Calculated properties

crystal  functional  remark  result
SnSe:Na ([Na] = 10^18.2 cm⁻³, growth temperature 310 °C, anion share 1)  HSE (33% exact exchange) defect energies in mass action  -  log₁₀(p/cm⁻³) 18.29; chemical-potential supersaturation -0.132 eV
AlSb:Si ([Si] = 10^18.5 cm⁻³, growth temperature 900 °C, anion share 0)  VASP (PBEsol with hybrid band edges)  -  log₁₀(p/cm⁻³) 18.49; acceptor ionization energy 0.0288 eV; log₁₀ of the solubility C_sol in cm⁻³ 19.36; chemical-potential supersaturation -0.333 eV
4H-SiC with aluminum doping of 10^19.95 cm⁻³ for a growth temperature of 2000 °C and an anion share of 1  HSE06 defect energies in mass action  -  log₁₀(p/cm⁻³) 18.85; log₁₀ of the solubility C_sol in cm⁻³ 20.08; chemical-potential supersaturation -0.107 eV
10^20.1 cm⁻³ Ga-doped silicon grown at a temperature of 650 °C  Ours   (r2SCAN)  -  log₁₀(p/cm⁻³) 20.10; acceptor ionization energy 0.0398 eV; chemical-potential supersaturation 0.219 eV
WSe2:As ([As] = 10^18 cm⁻³, growth temperature 1100 °C, anion share 0.1)  VASP (PBEsol with hybrid band edges)  -  log₁₀(p/cm⁻³) 17.02; acceptor ionization energy 0.189 eV; log₁₀ of the solubility C_sol in cm⁻³ 19.88; chemical-potential supersaturation -0.705 eV
silicon grown at 750 °C under a hydrogen partial pressure of 10^0 bar with gallium and tin concentrations of 10^18.7 and 10^20 cm⁻³ respectively  VASP (PBEsol with hybrid band edges)  -  log₁₀(p/cm⁻³) 18.57
WS2 grown in a hydrogen ambient (10^−3.5 bar, 1100 °C, anion share 0.7) with Nb at a doping level of 10^20.7 cm⁻³ and given a post-growth anneal at 425 °C  VASP (PBEsol)  hydrogen from H2 or its compound with the anion, whichever gives it the lower chemical potential  log₁₀(p/cm⁻³) 20.70; acceptor ionization energy 0.110 eV; log₁₀ of the solubility C_sol in cm⁻³ 20.87; chemical-potential supersaturation -0.139 eV
10^19.9 cm⁻³ Ga-doped germanium grown at a temperature of 850 °C  VASP (PBEsol)  -  log₁₀(p/cm⁻³) 19.90; acceptor ionization energy 0.00790 eV
MoS2–WS2 alloy (45% WS2) doped with Nb to 10^20.7 cm⁻³ and grown at 900 °C at anion share 0.8  VASP (PBEsol with hybrid band edges)  -  log₁₀(p/cm⁻³) 20.70; acceptor ionization energy 0.181 eV; log₁₀ of the solubility C_sol in cm⁻³ 20.44; chemical-potential supersaturation 0.246 eV
BAs, doped with 10^19.51 cm⁻³ Be, grown at 800 °C with anion share 1  HSE (25% exact exchange, 33% in cubic BN) defect energies in mass action  -  log₁₀(p/cm⁻³) 19.51; chemical-potential supersaturation 0.363 eV
GaAs:Zn ([Zn] = 10^18 cm⁻³, growth temperature 875 °C, anion share 0.45)  VASP (PBEsol with hybrid band edges)  -  log₁₀(p/cm⁻³) 17.93; acceptor ionization energy 0.0223 eV; log₁₀ of the solubility C_sol in cm⁻³ 19.98; chemical-potential supersaturation -0.912 eV
SnS grown in a hydrogen ambient (10^−4 bar, 700 °C, anion share 1) with Li at a doping level of 10^20 cm⁻³ and given a post-growth anneal at 350 °C  HSE (33% exact exchange) defect energies in mass action  hydrogen from H2 or its compound with the anion, whichever gives it the lower chemical potential  log₁₀(p/cm⁻³) 20.05; log10 of the compensating charge density in e/cm³ 16.6
GaSb:Be ([Be] = 10^19.5 cm⁻³, growth temperature 400 °C, anion share 0.4)  VASP (PBEsol with hybrid band edges)  -  log₁₀(p/cm⁻³) 19.50; log10 of the compensating charge density in e/cm³ 14.32; chemical-potential supersaturation 0.0953 eV
GaAs:Be ([Be] = 10^18.85 cm⁻³, growth temperature 900 °C, anion share 0.5)  VASP (PBEsol with hybrid band edges)  -  log₁₀(p/cm⁻³) 18.85; log10 of the compensating charge density in e/cm³ 15.48; log₁₀ of the solubility C_sol in cm⁻³ 20.20; chemical-potential supersaturation -0.622 eV
GaSb, doped with 10^20.62 cm⁻³ Zn and 10^20 cm⁻³ Te, grown at 700 °C with anion share 0.9  HSE (33% exact exchange) defect energies in mass action  -  log₁₀(p/cm⁻³) 20.44; log10 of the compensating charge density in e/cm³ 19.75; log₁₀ of the solubility C_sol in cm⁻³ 20.73; chemical-potential supersaturation -0.0173 eV
InP:Mg ([Mg] = 10^18.4 cm⁻³, growth temperature 450 °C, anion share 0.7)  Ours   (r2SCAN)  -  log₁₀(p/cm⁻³) 18.18; log10 of the compensating charge density in e/cm³ 17.36; chemical-potential supersaturation 0.0758 eV
ZnTe, doped with 10^19 cm⁻³ Sb, grown at 1000 °C with anion share 0.1  VASP (PBEsol)  -  log₁₀(p/cm⁻³) 18.77; log10 of the compensating charge density in e/cm³ 14.91; log₁₀ of the solubility C_sol in cm⁻³ 20.02; chemical-potential supersaturation -0.539 eV
Si with 25% Ge, doped with 10^20.11 cm⁻³ Ga, grown at 400 °C  Ours   (r2SCAN)  -  log₁₀(p/cm⁻³) 20.11; acceptor ionization energy 0.0320 eV; chemical-potential supersaturation 0.239 eV
CuGaSe2, doped with 10^18.7 cm⁻³ Zn, grown at 800 °C with anion share 1 and copper share 1  VASP (PBEsol)  -  log₁₀(p/cm⁻³) 20.99; acceptor ionization energy 0.0408 eV; log10 of the compensating charge density in e/cm³ 19.53; chemical-potential supersaturation -0.667 eV
GaSe, doped with 10^18 cm⁻³ Cd, grown at 900 °C with anion share 0.77  VASP (PBEsol with hybrid band edges)  -  log₁₀(p/cm⁻³) 16.13; chemical-potential supersaturation -0.139 eV
CuI:Li ([Li] = 10^15 cm⁻³, growth temperature 150 °C, anion share 0.85)  HSE (33% exact exchange) defect energies in mass action  -  log₁₀(p/cm⁻³) 20.17; chemical-potential supersaturation -0.420 eV
BAs grown in a hydrogen ambient (10^−3 bar, 900 °C, anion share 0) with Be at a doping level of 10^18.5 cm⁻³ and given a post-growth anneal at 575 °C  HSE (25% exact exchange, 33% in cubic BN) defect energies in mass action  -  log₁₀(p/cm⁻³) 18.36; chemical-potential supersaturation -0.278 eV
4H polytype of SiC containing 10^17.5 Al dopant atoms/cm³ after 1800 °C growth in a 10^−1 bar hydrogen ambient with anion share 0.5 followed by annealing at 1200 °C  HSE06 defect energies with PBEsol corrections in mass action  hydrogen from H2 or its compound with the anion, whichever gives it the lower chemical potential  log₁₀(p/cm⁻³) 16.71; log10 of the compensating charge density in e/cm³ 12.99; log₁₀ of the solubility C_sol in cm⁻³ 19.71; chemical-potential supersaturation -1.54 eV
CuScO2, doped with 10^18 cm⁻³ Mg, grown at 640 °C with anion share 0.3 and copper share 1 and 10^−1.5 bar of hydrogen, annealed at 350 °C  HSE06 defect energies in mass-action equilibrium  hydrogen from H2 or its compound with the anion, whichever gives it the lower chemical potential  log₁₀(p/cm⁻³) 17.33; log10 of the compensating charge density in e/cm³ 14; chemical-potential supersaturation -0.175 eV